HfZrO4 (Pc), N on O's site next to W on Hf's site, polar orthorhombic phase, Hf and Zr in alternate (001) planes, charge -1, spin 1, on the O site with 2 Hf and 2 Zr at a mean 2.19 Å, about C1 symmetry, nucleus: W with 1 N at 2.05 Å and 6 O at 2.06 to 2.30 Å, part of the defect and with the most spin / HSE06 (remark: transition-metal guests' couplings missed their lab check; much of the isotropic part may be the PAW potential's error; the PAW potential made test molecules' isotropic parts too large; the orbital term is left out, and may be large; the isotropic part lacks core polarization; in a test radical the isotropic part was over 25% off the all-electron value) / isotropic hyperfine parameter a for ¹⁸³W -181 MHz